First-principles data

| Formula | Symmetry | Theory | Result |
|---|---|---|---|
| YAuSi | Immm, no. 71 | DFT (r2SCAN) | Vzz(Au) 42.1 ×10²¹ V/m²; EFG asymmetry parameter η at the Au site 0.00; magnitude of e²qQ/h at the Au site 557 MHz; highest Au NQR frequency 278 MHz |
| Y4C7 | P2_1/c, no. 14 | HSE06 with spin–orbit coupling | undoped Seebeck coefficient along the third-best conducting direction at 900 K 38 μV/K |